Computed values

At the r2SCAN level, a randomly mixed alloy of Ge1−xSnx (x = 0.256) in Fd-3m shows a mean nearest neighbour distances (Ge–Ge) of 2.49 Å, a mean nearest neighbour distances (Ge–Sn) of 2.63 Å and a mean nearest neighbour distances (Sn–Sn) of 2.77 Å.
According to r2SCAN, a random alloy of Zr0.25Th0.75Ge2 in Cmcm has a mean nearest neighbour distances (Zr–Ge) of 3.02 Å and a mean nearest neighbour distances (Th–Ge) of 3.14 Å.